Within transition-state theory on r2SCAN+rVV10, a single Mo adatom on Ru(0001) with Zr in a quarter of its top layer (remark: not checked against measurements; the added element's arrangement is assumed) is found to have a single-path hopping rate in the most favorable direction at 25 °C of 5.3e-24 s⁻¹, a single-path hopping rate in the most favorable direction at 100 °C of 8.9e-17 s⁻¹, a single-path hopping rate in the most favorable direction at 250 °C of 1.5e-08 s⁻¹ and a single-path hopping rate in the most favorable direction at 400 °C of 0.00057 s⁻¹.
a single Ru adatom on a 1-ML pseudomorphic Rh overlayer on Cu(111) was studied in transition-state theory on PBEsol (remark: not checked against measurements; functionals disagree on its spin; the added element's arrangement is assumed; the prefactor is assumed, and may be tenfold off), where its single-path hopping rate in the most favorable direction at 25 °C equals 2.2e+09 s⁻¹, its single-path hopping rate in the most favorable direction at 100 °C equals 1.4e+10 s⁻¹, its single-path hopping rate in the most favorable direction at 250 °C equals 1.2e+11 s⁻¹ and its single-path hopping rate in the most favorable direction at 400 °C equals 4.2e+11 s⁻¹.
a single Ru adatom on a 1-ML pseudomorphic Ni overlayer on Co(0001) was studied in transition-state theory on RPBE (remark: not checked against measurements; the added element's arrangement is assumed), where its single-path hopping rate in the most favorable direction at 25 °C equals 2.4e+10 s⁻¹ and its single-path hopping rate in the most favorable direction at 100 °C equals 5.9e+10 s⁻¹.
a lone H ad-atom on W(110) was studied in transition-state theory on RPBE with r2SCAN+rVV10's prefactor (remark: the same calculation in r2SCAN+rVV10 missed its lab check on barriers; only a scale, as the barrier is under 3 kT), where its single-path hopping rate in the most favorable direction at 25 °C equals 1e+12 s⁻¹, its single-path hopping rate in the most favorable direction at 100 °C equals 1.7e+12 s⁻¹, its single-path hopping rate in the most favorable direction at 250 °C equals 3.3e+12 s⁻¹ and its single-path hopping rate in the most favorable direction at 400 °C equals 4.6e+12 s⁻¹.
Within transition-state theory on RPBE with r2SCAN+rVV10's prefactor, the Cu monomer on Ta(110) with a quarter of the first-layer atoms replaced by Si (remark: not checked against measurements; the added element's arrangement is assumed) is found to have a single-path hopping rate in the most favorable direction at 25 °C of 16000 s⁻¹, a single-path hopping rate in the most favorable direction at 100 °C of 770000 s⁻¹, a single-path hopping rate in the most favorable direction at 250 °C of 6.5e+07 s⁻¹ and a single-path hopping rate in the most favorable direction at 400 °C of 7.6e+08 s⁻¹.
Within transition-state theory on r2SCAN+rVV10, the Ru monomer on Mo(110) with a quarter of the first-layer atoms replaced by Sn (remark: not checked against measurements; the added element's arrangement is assumed) is found to have a single-path hopping rate in the most favorable direction at 25 °C of 7.7e-10 s⁻¹, a single-path hopping rate in the most favorable direction at 100 °C of 1.4e-05 s⁻¹, a single-path hopping rate in the most favorable direction at 250 °C of 0.98 s⁻¹ and a single-path hopping rate in the most favorable direction at 400 °C of 470 s⁻¹.